DFT results

PET-OMat-S (machine-learned potential) predicts that Mg-site Bi in MgCu3S2Se2 (P3m1, #156) (1 out of 4) has an energy of substitution of 2.3 eV.